Computed values

Formula & Symmetry & Case & Functional & Remark & Result \\
\hline
Ca₄HfNb₃N₈ & R3̄m, No. 166 & O_N defect (next to 3 Ca and 3 Nb), doped with 6.25% oxygen & DFT (r2SCAN) & - & density of states within about 0.4 eV of the Fermi energy 0.310 states/eV per atom \\
GaAl₂Sb₃ & P2, No. 3 & Ge_Al defect (site 1 of 3), 1 out of 8 & DFT (r2SCAN) & - & lattice parameter a 6.192 Å; b 6.203 Å; unit-cell parameter c 9.725 Å; mean distance between the dopant and its 4 nearest neighbours 2.718 Å; ΔV_atom/V_atom 0.877 % \\
AgIn5 & I4/mcm & Sn substituting for In (9-fold site), 1 in 20 & r2SCAN+SOC & - & density of states within about 0.4 eV of the Fermi energy 0.409 states/eV per atom \\
Sc₆IrTe₂ & P31m, No. 157 & P_Te defect, 1 out of 12 & hybrid DFT (HSE06) & - & density of states within about 0.4 eV of the Fermi energy 0.586 states/eV per atom \\
Ba₂TiNbO₆ & P4/mmm, No. 123 & Tiᵢ⁰ defect, 30-atom supercell & AM05 & - & density of states within about 0.4 eV of the Fermi energy 0.330 states/eV per atom \\
Zr3NbPd2 & P4/mmm & (110) surface, 9.5 Å film & r2SCAN+D3(BJ) & - & work function 3.90 eV \\
Zr3Pd4P4 & Immm & neutral P vacancy (8-fold site), 33-atom cell, from the pure elements & DFT-PBEsol & - & ΔE_f 2.51 eV \\
KLiO & Cmce, No. 64 & - & MACE-MPA-0+D3(BJ) (machine-learned potential) & - & average volume per atom 14.4 Å^3/atom \\
Nb₆FeRh & Pm3̄, No. 200 & - & r2SCAN+rVV10 & - & density of states within about 0.4 eV of the Fermi energy 0.747 states/eV per atom \\
VS2 & Cmce & sheet, 2 layers & rev-vdW-DF2 & - & total magnetic moment per atom 0.27 μB/atom \\
Ru₄Ni (001) & Immm, No. 71 & 13.1 Å slab & hybrid DFT (HSE06) & - & calculated electronic band gap 0.00 eV \\
Ba₁₀Bi₄O₃ & I4/mmm, No. 139 & Pb_Bi defect (9-fold site), 1 out of 8 & SevenNet-0 (machine-learned potential) & - & substitution energy 1.05 eV \\
Y₂ScRh₃ & - & film with its surfaces parallel to the (010) planes, t_film ≈ 14 Å, surface ∥ parent {110}_cubic & HISS+SOC & - & calculated electronic band gap 0.00 eV \\
MgTi4O8 & F-43m & (001) surface, 8.4 Å film & DFT-PBEsol & - & density of states within about 0.2 eV of the Fermi energy 0.456 states/eV per atom \\
AuAg₄Al & Cmmm, No. 65 & - & EAM (force field) & doubtful: it relaxed to a cell whose proportions differ from the given one's by over 8%; without LO-TO splitting & highest phonon wavenumber at q = 0 (without LO–TO splitting) 227 cm-1 \\
La2Ga2Te2SeS & Pm & - & DFT-PBEsol & - & conduction-band effective mass 0.70 mₑ \\
Mg4IrPtSn2 & P-6m2 & Mn substituting for Ir, 1 in 4 & HISS & doubtful & total magnetic moment per cell 3.813 μB \\
La₂Au₂Cu₃Pt & Cm, No. 8 & - & PET-MAD-S 1.6 (machine-learned potential) & - & isotropic aggregate V_S 1.507 km s⁻¹; elastic-constant Debye temperature T_D 187.3 K \\
Ca₃MnGa₃Ge₂ & P6̄2m, No. 189 & - & HISS & - & calculated electronic band gap 0.00 eV \\
YInGaN₃ & - & film with its surfaces parallel to the (100) planes, about 11 Å thick, orientation given in the ordered crystal's axes, with arsenic in place of the outermost nitrogen & hybrid DFT (HSE06) & - & calculated electronic band gap 0.00 eV \\
Al (110) & I4/mmm, No. 139 & 22.0 Å slab & DFT (r2SCAN) & doubtful & density of states within about 0.2 eV of the Fermi energy 0.443 states/eV per atom \\
Ti₃HfCN₃ & Pm3̄m, No. 221 & N_C⁰ defect, 32-atom host supercell, chemical potentials taken from the elemental phases & DFT-PBEsol & - & ΔE_f -1.70 eV \\
Mg₂Cd₂STe₃ & P1, No. 1 & - & DFT (r2SCAN) & - & lattice parameter a 4.465 Å; b 7.736 Å; unit-cell parameter c 7.758 Å \\
Y4Si3 & I-43d & neutral Y vacancy, 28-atom cell, Si-rich & DFT (r2SCAN) & - & ΔE_f 2.53 eV \\
Ti2WCu & P4/mmm & (110) surface, 8.9 Å film & TASK & - & density of states within about 0.2 eV of the Fermi energy 0.876 states/eV per atom \\
Nb6SnPb & Pm-3 & - & DFT (r2SCAN) & - & ρ 9.707 g cm⁻³; average nearest-neighbor distance ⟨d_NN⟩ 2.702 Å; lattice parameter a 5.326 Å; mean interatomic distance between tin and its 12 nearest neighbouring atoms 2.966 Å; mean interatomic distance between lead and its 12 nearest neighbouring atoms 2.990 Å \\
Ir₂CuO₆ (100) & P4₂/mnm, No. 136 & 8.9 Å slab & DFT-PBEsol & - & density of states within about 0.2 eV of the Fermi energy 0.652 states/eV per atom \\
IrAl3 & P63/mmc & Mo substituting for Ir, 12.5% Mo & HISS+SOC & - & density of states within about 0.4 eV of the Fermi energy 0.108 states/eV per atom \\
Nb₄Mo₃Fe & Pmmm, No. 47 & Cr_Mo defect (14-fold site), 1 out of 12 & DFT-PBEsol & doubtful & total magnetic moment per cell 1.075 μB \\
WReS₄ & - & 2D slab & DFT-PBEsol & - & density of states within about 0.4 eV of the Fermi energy 0.404 states/eV per atom \\
AgInSbS₄ & Imma, No. 74 & Br_S defect (next to 1 Ag, 1 In and 2 Sb), 1 out of 16 & DFT (LDA) & - & density of states within about 0.4 eV of the Fermi energy 0.301 states/eV per atom \\
ScAl₂ (101̄0) & P6₃/mmc, No. 194 & 4.6 Å slab & DFT-PBEsol & - & work function 3.70 eV \\